Calculated properties

Formula & Symmetry & Method & T$_{c}$ (isotropic Migdal–Eliashberg) [K] & observed \\
\hline
AlTi$_{4}$N$_{3}$ & P6$_{3}$/mmc, hexagonal & isotropic Eliashberg theory in r2SCAN & 0.0 & - \\
YZrNi$_{2}$P$_{2}$ & P6$_{3}$/mmc, hexagonal & isotropic Eliashberg theory in r2SCAN & 0.0 & - \\
Y$_{3}$Se$_{2}$S$_{2}$ & C2/m, monoclinic & isotropic Eliashberg theory in r2SCAN & 0.0 & - \\
Hf$_{2}$TcAl & Fm$\bar{3}$m, cubic & isotropic Eliashberg theory in r2SCAN & 0.0 & - \\
petříčekite (CuSe$_{2}$) & - & isotropic Eliashberg theory in r2SCAN & 0.5 & CuSe2 (pyrite, Pa-3): superconducting temperature = 2.4 K (synthesized under high pressure) \\
MgPd$_{2}$In$_{3}$ & Cmcm, orthorhombic & isotropic Eliashberg theory in r2SCAN & 0.0 & - \\
Ca$_{2}$Pt$_{3}$Sn$_{5}$ & Cmc2$_{1}$, orthorhombic & isotropic Eliashberg theory in r2SCAN & 0.0 & - \\
La$_{2}$Au$_{3}$In$_{5}$ & Cmc2$_{1}$, orthorhombic & isotropic Eliashberg theory in PBEsol & 0.4 & - \\
ScTi2N2 & Immm & isotropic Eliashberg theory in r2SCAN & 3.8 & - \\
B2 LaMg & Pm$\bar{3}$m, cubic & isotropic Eliashberg theory in r2SCAN & 1.7 & - \\
La$_{2}$Pt$_{8}$As & Amm2, orthorhombic & isotropic Eliashberg theory in PBEsol & 0.0 & - \\
CaIn$_{7}$ & Fm$\bar{3}$m, cubic & isotropic Eliashberg theory in r2SCAN & 5.0 & - \\
AgAu$_{7}$ & Fm$\bar{3}$m, cubic & isotropic Eliashberg theory in r2SCAN & 0.0 & - \\
Ti$_{3}$ZnO & Cmcm, orthorhombic & isotropic Eliashberg theory in r2SCAN & 0.6 & - \\
CaAlGe$_{2}$ & P$\bar{3}$m1, trigonal & isotropic Eliashberg theory in r2SCAN & 0.0 & - \\
Ca$_{2}$Al$_{3}$ & Fdd2, orthorhombic & isotropic Eliashberg theory in r2SCAN & 0.3 & - \\